First-principles data

With DFT-r2SCAN, we obtain for the neutral Tl self-interstitial (Tl_i) in thallium cobalt chloride (Tl3CoCl5) (No. 140) (cell size N_atoms = 36) a maximum displacement of a host atom from its unrelaxed position of 1.468 Å.
With DFT-PBEsol, we obtain for neutral H at an interstitial site (H_i) in scandium titanium manganese silicide (Sc2TiMnSi2) (No. 115) (cell size N_atoms = 24) a maximum displacement of a host atom from its unrelaxed position of 0.070 Å.
With DFT-r2SCAN, we obtain for the neutral K self-interstitial (K_i) in ordered Rb0.8K0.2F (No. 71) (cell size N_atoms = 30) a maximum displacement of a host atom from its unrelaxed position of 1.399 Å.
With DFT-HSE06, we obtain for neutral O at an interstitial site (O_i) in ordered Sc0.25Al0.75N (No. 38) (cell size N_atoms = 64) a maximum displacement of a host atom from its unrelaxed position of 0.770 Å.
Calculations on neutral H at an interstitial site (H_i) in intermetallic Mg2Tl (No. 157) (cell size N_atoms = 54) with DFT-r2SCAN yield a maximum displacement of a host atom from its unrelaxed position of 0.159 Å.
With DFT-r2SCAN, we obtain for the neutral Pd self-interstitial (Pd_i) in rhodium palladium germanide (RhPd3Ge4) (No. 6) (cell size N_atoms = 32) a maximum displacement of a host atom from its unrelaxed position of 0.302 Å.
With DFT-r2SCAN, we obtain for neutral H at an interstitial site (H_i) in intermetallic Sr14CaMg (No. 123) (cell size N_atoms = 32) a maximum displacement of a host atom from its unrelaxed position of 0.175 Å.
Calculations on a neutral O monovacancy (VO) in barium osmium bismuth oxide (BaOsBiO6) (No. 149) (cell size N_atoms = 27) with DFT-r2SCAN yield a maximum displacement of a host atom from its unrelaxed position of 0.830 Å.
Calculations on the neutral Ga self-interstitial (Ga_i) in lanthanum gold gallium antimonide (La2Au4Ga3Sb) (No. 115) (cell size N_atoms = 30) with DFT-r2SCAN yield a maximum displacement of a host atom from its unrelaxed position of 1.151 Å.
With DFT-r2SCAN, we obtain for neutral C at an interstitial site (C_i) in intermetallic WPt12 (No. 204) (cell size N_atoms = 26) a maximum displacement of a host atom from its unrelaxed position of 0.096 Å.
With DFT-r2SCAN, we obtain for a neutral Al-on-Sc antisite (site 2 of 2) in YSc4AlN6 (C2/m) (36-atom cell) (remark: doubtful: the cells may differ in a second way, such as a distortion that only some of them made, so their differences needn't come from the stated change) a maximum displacement of a host atom from its unrelaxed position of 0.163 Å.
With DFT-r2SCAN, we obtain for neutral H at an interstitial site (H_i) in Cd2Hg2STe3 (No. 25) (cell size N_atoms = 32) a maximum displacement of a host atom from its unrelaxed position of 0.762 Å.
With DFT-r2SCAN, we obtain for neutral C at an interstitial site (C_i) in intermetallic Co3Ni4Al7 (No. 6) (cell size N_atoms = 28) a maximum displacement of a host atom from its unrelaxed position of 0.347 Å.
Calculations on a neutral Xe interstitial in Ga2AlTe3 (C2/m) (36-atom cell) with r2SCAN+D3(BJ) yield a maximum displacement of a host atom from its unrelaxed position of 1.398 Å.
With DFT-r2SCAN, we obtain for neutral O at an interstitial site (O_i) in ordered In0.5Al0.5P (No. 25) (cell size N_atoms = 24) a maximum displacement of a host atom from its unrelaxed position of 0.423 Å.
With DFT-r2SCAN, we obtain for neutral He at an interstitial site (He_i) in intermetallic La2AuGa7 (No. 115) (cell size N_atoms = 30) a maximum displacement of a host atom from its unrelaxed position of 0.255 Å.
Calculations on a neutral O interstitial in LiOH (P4/nmm) (48-atom cell) with r2SCAN+D3(BJ) yield a maximum displacement of a host atom from its unrelaxed position of 0.877 Å.
With DFT-r2SCAN, we obtain for the neutral Sc self-interstitial (Sc_i) in intermetallic Sc3Cu (No. 71) (cell size N_atoms = 36) a maximum displacement of a host atom from its unrelaxed position of 0.903 Å.
Calculations on neutral Cu at an interstitial site (Cu_i) in Na4MgSi2Se6 (No. 5) (cell size N_atoms = 26) with DFT-r2SCAN yield a maximum displacement of a host atom from its unrelaxed position of 0.384 Å.
Calculations on a neutral Ga monovacancy (VGa) (site 3 of 3) in Ga3Al2N2As3 (No. 8) (cell size N_atoms = 40) with DFT-r2SCAN yield a maximum displacement of a host atom from its unrelaxed position of 0.989 Å.
Calculations on neutral O at an interstitial site (O_i) in In2Ga5As6Sb (No. 160) (cell size N_atoms = 42) with DFT-r2SCAN yield a maximum displacement of a host atom from its unrelaxed position of 0.470 Å.
With DFT-r2SCAN, we obtain for neutral Cu at an interstitial site (Cu_i) in potassium cadmium tin phosphide (K2Cd3SnP4) (No. 1) (cell size N_atoms = 30) a maximum displacement of a host atom from its unrelaxed position of 0.365 Å.
With DFT-HSE06, we obtain for neutral H at an interstitial site (H_i) in sodium bismuth hafnium oxide (NaBiHf2O6) (No. 146) (cell size N_atoms = 40) a maximum displacement of a host atom from its unrelaxed position of 0.585 Å.
With DFT-r2SCAN, we obtain for neutral H at an interstitial site (H_i) in strontium rhodium copper antimonide (Sr2Rh4CuSb3) (No. 115) (cell size N_atoms = 30) a maximum displacement of a host atom from its unrelaxed position of 0.123 Å.
Calculations on a neutral Si monovacancy (VSi) (site 3 of 4) in Si7C3 (No. 119) (cell size N_atoms = 50) with DFT-r2SCAN yield a maximum displacement of a host atom from its unrelaxed position of 2.187 Å.
With DFT-r2SCAN, we obtain for neutral B at an interstitial site (B_i) in intermetallic ZrIrGa2 (No. 63) (cell size N_atoms = 32) a maximum displacement of a host atom from its unrelaxed position of 0.457 Å.
Calculations on the neutral S self-interstitial (S_i) in TaSn4S7Se3 (No. 156) (cell size N_atoms = 45) with r2SCAN+D3(BJ) yield a maximum displacement of a host atom from its unrelaxed position of 1.612 Å.
Calculations on a neutral O interstitial in YNi3Zn2 (Cmmm) (36-atom cell) with DFT-r2SCAN yield a maximum displacement of a host atom from its unrelaxed position of 0.342 Å.
Calculations on the neutral P self-interstitial (P_i) in calcium platinum phosphide (CaPt3P) (No. 107) (cell size N_atoms = 25) with DFT-r2SCAN yield a maximum displacement of a host atom from its unrelaxed position of 0.913 Å.
With DFT-r2SCAN, we obtain for a neutral Zr interstitial in ZrRhAl2 (P4/mmm) (32-atom cell) a maximum displacement of a host atom from its unrelaxed position of 2.080 Å.
With r2SCAN+D3(BJ), we obtain for a neutral S vacancy (site 1 of 2) in TiS2I2 (C2/m) (30-atom cell) a maximum displacement of a host atom from its unrelaxed position of 1.040 Å.
With DFT-r2SCAN, we obtain for a neutral As monovacancy (VAs) in CaAsP2 (No. 2) (cell size N_atoms = 32) a maximum displacement of a host atom from its unrelaxed position of 0.285 Å.